DFT results

Formula  Case  Functional  Remark  Result
an isolated pair of neutral Cu and Hf atoms  lowest electronic state found, head-on collision, by centre-of-mass energy  scalar-relativistic MP2  not checked against measurements; lacks spin-orbit coupling, which matters here; less sure, as one determinant describes the pair poorly  minimum interatomic separation R_min in a collision at 1 eV 1.872 angstrom; minimum interatomic separation R_min in a collision at 100 eV 1.067 angstrom
F + Bi system (two neutral atoms in free space)  lowest state found, head-on (180° c.m. scattering), c.m. energies  scalar-relativistic ωB97M-V  not checked against measurements; lacks spin-orbit coupling, which matters here  minimum interatomic separation R_min in a collision at 1 eV 1.562 angstrom; minimum interatomic separation R_min in a collision at 3 eV 1.509 angstrom; minimum interatomic separation R_min in a collision at 10 eV 1.389 angstrom; minimum interatomic separation R_min in a collision at 30 eV 1.219 angstrom; minimum interatomic separation R_min in a collision at 100 eV 0.987 angstrom
Si + Hf system (two neutral atoms in free space)  lowest state found, head-on (180° c.m. scattering), c.m. energies  scalar-relativistic CCSD(T)  not checked against measurements  minimum interatomic separation R_min in a collision at 300 eV 0.791 angstrom; minimum interatomic separation R_min in a collision at 1000 eV 0.559 angstrom
Cu + W system (two neutral atoms in free space)  lowest state found, head-on (180° c.m. scattering), c.m. energies  scalar-relativistic ωB97M-V  not checked against measurements  minimum interatomic separation R_min in a collision at 300 eV 0.860 angstrom; minimum interatomic separation R_min in a collision at 1000 eV 0.650 angstrom; minimum interatomic separation R_min in a collision at 3000 eV 0.4758 angstrom
B + Ga system (two neutral atoms in free space)  lowest state found, head-on (180° c.m. scattering), c.m. energies  scalar-relativistic CCSD(T)  not checked against measurements  minimum interatomic separation R_min in a collision at 1 eV 1.539 angstrom; minimum interatomic separation R_min in a collision at 3 eV 1.435 angstrom; minimum interatomic separation R_min in a collision at 10 eV 1.237 angstrom; minimum interatomic separation R_min in a collision at 30 eV 0.990 angstrom; minimum interatomic separation R_min in a collision at 100 eV 0.718 angstrom; minimum interatomic separation R_min in a collision at 300 eV 0.523 angstrom
Br + Pd system (two neutral atoms in free space)  lowest state found, head-on (180° c.m. scattering), c.m. energies  scalar-relativistic r²SCAN  not checked against measurements  minimum interatomic separation R_min in a collision at 1000 eV 0.649 angstrom; minimum interatomic separation R_min in a collision at 3000 eV 0.4646 angstrom
O + Cd system (two neutral atoms in free space)  lowest state found, head-on (180° c.m. scattering), c.m. energies  scalar-relativistic ωB97M-V  not checked against measurements  minimum interatomic separation R_min in a collision at 1000 eV 0.4595 angstrom; minimum interatomic separation R_min in a collision at 3000 eV 0.2973 angstrom
Ga + Zr system (two neutral atoms in free space)  lowest state found, head-on (180° c.m. scattering), c.m. energies  scalar-relativistic LDA  not checked against measurements  minimum interatomic separation R_min in a collision at 1 eV 1.872 angstrom; minimum interatomic separation R_min in a collision at 3 eV 1.770 angstrom; minimum interatomic separation R_min in a collision at 10 eV 1.580 angstrom; minimum interatomic separation R_min in a collision at 30 eV 1.349 angstrom; minimum interatomic separation R_min in a collision at 100 eV 1.072 angstrom; minimum interatomic separation R_min in a collision at 300 eV 0.828 angstrom
an isolated pair of neutral N and Ba atoms  lowest electronic state found, head-on collision, by centre-of-mass energy  scalar-relativistic MP2  not checked against measurements  minimum interatomic separation R_min in a collision at 1 eV 1.557 angstrom; minimum interatomic separation R_min in a collision at 3 eV 1.479 angstrom; minimum interatomic separation R_min in a collision at 10 eV 1.331 angstrom; minimum interatomic separation R_min in a collision at 30 eV 1.149 angstrom; minimum interatomic separation R_min in a collision at 100 eV 0.917 angstrom; minimum interatomic separation R_min in a collision at 300 eV 0.681 angstrom
an isolated pair of neutral La and Bi atoms  lowest electronic state found, head-on collision, by centre-of-mass energy  scalar-relativistic ωB97M-V  not checked against measurements; lacks spin-orbit coupling, which matters here  minimum interatomic separation R_min in a collision at 1 eV 2.258 angstrom; minimum interatomic separation R_min in a collision at 3 eV 2.159 angstrom; minimum interatomic separation R_min in a collision at 10 eV 1.955 angstrom; minimum interatomic separation R_min in a collision at 30 eV 1.690 angstrom; minimum interatomic separation R_min in a collision at 100 eV 1.354 angstrom
an isolated pair of neutral Ru and Tl atoms  lowest electronic state found, head-on collision, by centre-of-mass energy  scalar-relativistic PBE0  not checked against measurements  minimum interatomic separation R_min in a collision at 300 eV 0.991 angstrom; minimum interatomic separation R_min in a collision at 1000 eV 0.746 angstrom; minimum interatomic separation R_min in a collision at 3000 eV 0.547 angstrom
an isolated pair of neutral P and Se atoms  lowest electronic state found, head-on collision, by centre-of-mass energy  scalar-relativistic CCSD(T)  not checked against measurements  minimum interatomic separation R_min in a collision at 1000 eV 0.506 angstrom